Computed values

Q: What does r2SCAN+rVV10 give for a single Pt atom adsorbed on clean WC(0001) with W as the outermost layer (unreacted with the surface) (remark: this method missed its lab check)?
A: The atomic binding energy to the surface, referenced to the atom in vacuum (positive if bound) is 6.70 eV.

Q: What does rev-vdW-DF2 give for AlHBr$_{2}$ on Al-terminated gamma-TiAl(110)?
A: The ΔZPE_ads is 0.03 eV, the Bader charge on the adsorbate (net) is -1.30 e, the change in work function due to adsorption of one adsorbate per 1.37 nm² is 0.37 eV and the highest harmonic vibrational frequency of the adsorbate is 1276 cm^-1.

Q: What does DD-PBE0 on HSE06 geometries give for a Ti vacancy defect in anatase TiO$_{2}$ [I4$_{1}$/amd, tetragonal] (charge -3, spin 1/2, about C2v symmetry, nucleus: Ti with 6 O at 1.80 to 2.16 Å, 1.98 Å from the atom with the most spin, mean of 2 alike) (remark: this charge is never the stable one)?
A: The A$_{iso}$(⁴⁷Ti) is 4.08 MHz, the ⁴⁷Ti anisotropic hyperfine coupling b (A∥ = a + 2b) is -0.17 MHz, the ⁴⁷Ti QCC is -15.8 MHz and the spin density integrated over the atom's Voronoi cell is -0.028 electrons.

Task: estimate the PBE0-D3(BJ)/SMD//B3LYP-D4 result for the aqueous cleavage of the Si-O bond of SiH(OH)2-OSiH3 (a cluster model of hydrogen silsesquioxane) by H3PO4 (3 further explicit waters, etchant at 1 mol/L, associative path) (remark: this method missed its lab check).
Answer: free energy of activation ΔG$_{act}$ (25 °C, max. rise from reactants or any prior minimum) 67.2 kJ/mol and per-bond log10 TST rate (rate in s⁻¹) for 1 M etchant at T = 25 °C 1.0

Q: What does DFT (PBEsol) give for the Σ27 (552)[1-10] symmetric tilt grain boundary in fcc Cu (remark: the same calculation in r2SCAN missed its lab check)?
A: The γ$_{GB}$ is 0.967 J m⁻².

Task: estimate the a mean-field microkinetic model on r2SCAN+rVV10//rev-vdW-DF2 (worse than guessing on published processes) result for Rh(111) surface under thermal ALD of Rh with [RhCl(CO)$_{2}$]2 and Si$_{2}$H$_{6}$ supplied in turn (doses: 10 Pa for 2 s then 100 Pa for 10 s, with 5 s purges) (remark: this model missed its lab check; the model has no sink for the precursor's carbon, so any that stays limits growth; some by-products' volatility is assumed; the slab's lower magnetic state isn't used; unlimited, CVD-like growth from an endless supply of gas).
Answer: net Rh growth per cycle at 400 °C 68 atoms/nm²

Task: estimate the HSE06-D3//r2SCAN+rVV10 result for HfCl$_{4}$ adsorbate on β-phase Si$_{3}$N$_{4}$(0001) with 6.0 Si-H and 6.0 NH nm⁻² (coverage 0.67 per nm², intact) (remark: not checked against measurements).
Answer: E$_{ad}$ (negative values indicate attraction to the surface) -0.89 eV

Q: What does HSE06 hybrid DFT give for 2H-MoS$_{2}$ (monolayer, free-standing), defect: OH_S (remark: a lower bound, as the guest's own compounds aren't counted; not checked against measurements)?
A: The formation energy for q = 0, Mo-rich, with μ_O set by O$_{2}$ gas and μ_H by H$_{2}$ gas is -1.62 eV and the formation energy for q = 0, S-rich, with μ_O set by O$_{2}$ gas and μ_H by H$_{2}$ gas is -0.16 eV.

Task: estimate the rev-vdW-DF2 result for CH2C(O)CHC(C)O adsorbed on Ru(10-11) (remark: this method missed its lab check).
Answer: formation energy referenced to gas-phase CH$_{4}$, H$_{2}$O and H$_{2}$ 4.30 eV

Q: What does HSE06 hybrid DFT give for O_i point defect near the interface of a-Al$_{2}$O$_{3}$ on a-InGa$_{3}$Zn$_{2}$O$_{8}$ (0.9 Å into the amorphous InGa3Zn2O8 from interface 2, bonded to 1 Al + 1 In + 1 O at charge +2, bonded to 1 Ga + 1 In + 1 Zn at charge -2) (remark: one site in one model; a metastable level; includes a wider rearrangement of the stack; the defect moves or rebonds away from this site; not converged with the cell's size; its depth differs with its charge; this method missed its lab check)?
A: The defect level (-1/-2) above E$_{V}$ of a-InGa$_{3}$Zn$_{2}$O$_{8}$ is 1.12 eV, the E$_{CBM}$(a-InGa$_{3}$Zn$_{2}$O$_{8}$) − ε(-1/-2) is 1.74 eV, the defect level (-1/-2) above E$_{V}$ of a-Al$_{2}$O$_{3}$ is 0.74 eV and the E$_{CBM}$(a-Al$_{2}$O$_{3}$) − ε(-1/-2) is 4.70 eV.

Q: What does transition-state theory on r2SCAN+rVV10 with rev-vdW-DF2's prefactor give for a single Al adatom on bare cubic TaN(100), distorted (remark: this method missed its lab check on barriers; the slab's magnetism may be an artefact; a soft, vacancy-free slab, unlike the real crystal)?
A: The single-path hopping rate in the second most favourable direction at 25 °C is 0.060 s⁻¹, the single-path hopping rate in the second most favourable direction at 100 °C is 36 s⁻¹, the single-path hopping rate in the second most favourable direction at 250 °C is 52000 s⁻¹ and the single-path hopping rate in the second most favourable direction at 400 °C is 2.9e+06 s⁻¹.

Q: What does r2SCAN+rVV10 give for the reaction O-H* + MoO2Cl2 → O-MoO2Cl* + HCl at a full inhibitor layer of isopropanol (bound by iPrOH + OH* → C3H7O* + H2O; 3.6 per nm²) on a-Al$_{2}$O$_{3}$ with an OH site density of 7.2 sites/nm² (1.11 nm² cell) (remark: not checked against measurements; one patch of a glass that a learned potential made; the slab has a lower form)?
A: The transition-state energy relative to the separated reactants is -0.03 eV, the activation barrier relative to the adsorbed state is 0.55 eV, the ΔE$_{r}$ for forming the adsorbed products from the non-interacting reactants is -0.14 eV and the ΔE$_{r}$ for non-interacting reactants going to non-interacting products is 0.00 eV.

Task: estimate the r2SCAN+rVV10 result for the reaction aniline → NHPh* + H* (by N-H scission) on wurtzite CoO(0001) with 5.7 bridging OH per nm² (a model of cobalt's native oxide) (1.40 nm² cell).
Answer: H–O bond length of the newly formed bond in the product 1.02 angstrom and N–Co bond length of the newly formed bond in the product 2.00 angstrom

Q: What does B2GP-PLYP-D3(BJ)//ωB97X-D3(BJ) give for the reaction MoCl$_{2}$(CO)$_{2}$(g) + e⁻ → MoCl(CO)$_{2}$⁺(g) + Cl⁻(g) + e⁻ (remark: not checked against measurements; a ground state's spin is unsure)?
A: The thermochemical onset at 0 K is 8.43 eV.

Task: estimate the transition-state theory on r2SCAN-D4//PBE0-D3(BJ) result for the gas-phase reaction Co(MeCp)(chd) + H2 → CoH(chd) + MeCpH (chd: 1,3-cyclohexadiene) (remark: not checked against measurements; the saddle lies below the separated products; the products need a change of spin; oxidative addition wasn't searched).
Answer: log10 of the effective first-order rate constant in s⁻¹ for 100 Pa of coreactant at 200 °C -16.5, log10 of the effective first-order rate constant in s⁻¹ for 100 Pa of coreactant at 300 °C -13.0 and log10 of the effective first-order rate constant in s⁻¹ for 100 Pa of coreactant at 400 °C -10.5

Task: estimate the PBE0-D3(BJ)//ωB97X-D3(BJ) result for the gas-phase dissociative ionization e⁻ + MoCp(CO)(NO) → MoCp(NO) + CO⁺ + 2 e⁻ (remark: not checked against measurements; the double hybrid and the other functionals disagree; a ground state's spin is unsure).
Answer: thermochemical onset at 0 K 16.15 eV

Task: estimate the CCSD(T)//ωB97X-D3(BJ) result for the gas-phase dissociation phenol → C6H5O (SMILES Oc1[c]cccc1) + H (remark: not checked against measurements).
Answer: bond dissociation energy (BDE) at 0 K 4.82 eV

Q: What does r2SCAN meta-GGA give for an unsupported (100) film with a thickness of 0.16 nm, made of Mo [Im$\bar{3}$m, cubic] (1 atomic layer) (remark: not checked against measurements; the relaxation wasn't fully converged; magnetic here, unlike the bulk, perhaps spuriously)?
A: The E − E$_{bulk}$ per atom at 0 K is 4.606 eV per atom and the surface excess energy based on nominal area at 0 K is 3.71 J m⁻².

Task: estimate the harmonic transition-state theory on r2SCAN+rVV10//rev-vdW-DF2 result for the decomposition of surface-bound Ti(C$_{2}$H$_{5}$)(CH$_{3}$)Cl$_{2}$ to surface-bound Ti(CH$_{3}$)Cl$_{2}$ and C$_{2}$H$_{5}$ on aluminum-terminated Al$_{3}$Ti(110) (remark: the same calculation in rev-vdW-DF2 missed its lab check on barriers).
Answer: log10(k$_{1}$/s⁻¹), forward step, T = 200 °C 8.0, log10(k$_{1}$/s⁻¹), forward step, T = 300 °C 9.1 and log10(k$_{1}$/s⁻¹), forward step, T = 400 °C 9.8

Q: What does harmonic transition-state theory on rev-vdW-DF2 give for dissociation of adsorbed SiHN(CH$_{3}$)$_{2}$ into SiN(CH$_{3}$)$_{2}$* and H* on Si-terminated t-WSi$_{2}$(112) (tetragonal) (remark: this method missed its lab check on barriers; the surface itself rearranges; the barrier may be too low, as DFT didn't follow the whole path)?
A: The log10(k$_{1}$/s⁻¹), forward step, T = 200 °C is 4.4, the log10(k$_{1}$/s⁻¹), forward step, T = 300 °C is 6.1 and the log10(k$_{1}$/s⁻¹), forward step, T = 400 °C is 7.3.

Task: estimate the r2SCAN meta-GGA result for the nitrogen-on-oxygen substitutional defect in amorphous indium-gallium-zinc oxide (In:Ga:Zn molar ratio of 2:1:2) (at an O site originally bonded to Ga at 1.90 Å, Zn at 2.05 Å, Zn at 2.05 Å, Zn at 2.05 Å) (remark: a learned potential made the glass; not checked against measurements, and a related check on crystals missed; one site in one model).
Answer: ε(-1/+1) − E$_{v}$ 1.21 eV

Q: What does LAK on r2SCAN geometries give for an H atom (neighbours Zn at 1.70 Å (which has 3 O), In at 1.78 Å (4 O); nearest O at 2.50 and 2.57 Å) at interstitial H (charge -1; as H on metal; nearest metals Zn at 1.7 Å, In at 1.8 Å, Ga at 2.5 Å, Zn at 3.3 Å and Zn at 3.3 Å) in amorphous InGaZnO$_{4}$ generated with a cooling rate of 270 K/ps (remark: such values missed their lab check, which had only other elements; a learned potential made the glass; usually not the lowest form at this charge)?
A: The ²H quadrupole coupling C_Q (eQV_zz/h) is 0.082 MHz and the η (EFG) is 0.16.

Task: estimate the LAK on r2SCAN geometries result for an O atom (bonded to 1 Ga and 3 Zn; 3.61 Å from the defect) at an O vacancy (charge 0; the missing O was bonded to 1 Ga and 3 Zn; nearest metals Zn at 2.1 Å, Zn at 2.1 Å, Zn at 2.5 Å, Ga at 2.6 Å and Ga at 3.1 Å) in amorphous In-Ga-Zn oxide (In:Ga:Zn = 1:3:6) (remark: such values missed their lab check; a learned potential made the glass).
Answer: ¹⁷O QCC (C_Q) 2.62 MHz

Q: What does scalar-relativistic r2SCAN give for a neutral Ga atom interacting with a neutral In atom in vacuum (lowest electronic state found, positive if the In end is positive)?
A: The μ(R = 0.3 Å) is -0.99 D, the μ(R = 0.35 Å) is 0.56 D, the μ(R = 0.4 Å) is -1.88 D, the μ(R = 0.45 Å) is -1.64 D, the μ(R = 0.5 Å) is -1.00 D and the μ(R = 0.6 Å) is -1.75 D.

Q: What does HSE06 on r2SCAN geometries give for an O atom (bonded to 3 In; 3.55 Å from the defect) at an O vacancy holding one H (charge -1; as H on metal; the missing O was bonded to 3 In; nearest metals In at 2.1 Å, In at 2.2 Å, In at 2.4 Å, Ga at 2.9 Å and In at 3.5 Å) in amorphous indium gallium zinc oxide with an atomic ratio of In:Ga:Zn = 10:1:1 (remark: such values missed their lab check; a learned potential made the glass; it may ionize in a larger cell; metals trap two of the electrons, and in HSE06 such forms are almost never as stable as charge +1; includes a lasting rearrangement of the glass)?
A: The ¹⁷O QCC (C_Q) is 5.51 MHz.

Q: What does optB88-vdW//rev-vdW-DF2 give for Ni(cyclo[CCHCHCHCH]) adsorbed on Al/Ni-terminated NiAl(110) precovered with 3.2 I per nm² (0.94 nm² cell) (remark: the same calculation in rev-vdW-DF2 missed its lab check on clean surfaces; it binds differently on the clean surface)?
A: The change in E$_{ads}$ with respect to the pristine surface (positive = less strongly bound) is -0.20 eV.

Task: estimate the rev-vdW-DF2 result for the reaction Ir(CH2CHCHCH2)(Cp)* + O* → Ir(CH2CHCHCH2)* + cyclo[CH(O)CHCHCHCH]* on Ir(211) (remark: this method puts whole depositions too far uphill).
Answer: reaction energy with each species adsorbed separately -0.95 eV

Q: What does RPBE-D3//r2SCAN+rVV10 give for Ta(NMe2)5 adsorbed on amorphous HfO2 with 6.7 OH per nm² (coverage 0.84 per nm², intact) (remark: not checked against measurements; one small patch, and a learned potential made the glass; a bond of the surface opens)?
A: The E$_{ad}$ (negative values indicate attraction to the surface) is -1.43 eV.

Task: estimate the r2SCAN ΔSCF on r2SCAN+rVV10 geometries result for a C atom (bonded to 3 H and C; one of 2 alike) of gaseous bis(1-dimethylamino-2-propoxo)nickel (Ni(dmap)2) (isolated molecule) (remark: its lab check passed, but lacked some of these elements).
Answer: vacuum-referenced C 1s core-level binding energy calibrated against one experimental peak 289.87 eV, C 1s CLS relative to C coordinated to 4 H in an isolated CH$_{4}$ molecule -0.97 eV, C 1s initial-state shift vs. C bound to 4 H in CH$_{4}$(g) -0.11 eV and final-state relaxation contribution to the C 1s chemical shift from carbon bonded to 4 hydrogen atoms in the free CH$_{4}$ molecule -0.86 eV

Task: estimate the DFT-LDA result for wurtzite Al$_{0.67}$Sc$_{0.33}$N with 8.33% Ga on the cation sublattice ((0001) film at +1% biaxial strain, one quasi-random Al28Sc16Ga4N48 cell) (remark: not checked against measurements).
Answer: static dielectric constant perpendicular to c at fixed strain 10.09 and ε$_{33}$^S (static) 15.01

Task: estimate the r2SCAN+rVV10 result for a top Sr atom (originally bonded to 7 F) carrying 1 H (the surface has 1 F fewer) on (111) surface of SrF$_{2}$ (1.29 nm² cell).
Answer: q$_{Bader}$(Sr) 1.70 e, outward displacement Δz of the strontium atom 0.00 angstrom, bond length from the Sr atom to its nearest bonded surface atom 2.47 angstrom and number of remaining Sr–surface bonds 6

Task: estimate the r2SCAN+rVV10 result for the reaction Si-N + NH3 → Si-NH2 + H-N of one molecule with one Si-N bond in amorphous Si2N2O (at one 1.87 Å bond picked for a low product, with the attacked Si bonded to 1 O and 3 N, and the leaving N to 3 Si at angles of 89° and 153° to the bond, at the transition state) (remark: a learned potential made the glass; the highest of 2 saddles).
Answer: magnitude of the imaginary frequency with all other glass atoms fixed 1402 cm^-1, Si–N distance (attacked atom to leaving atom) 2.75 angstrom, separation between the Si under attack and the incoming molecule's N 1.81 angstrom, internuclear distance r from the transferred H to the N of the attacking molecule 1.31 angstrom and distance d(N–H) between the leaving and transferred atoms 1.43 angstrom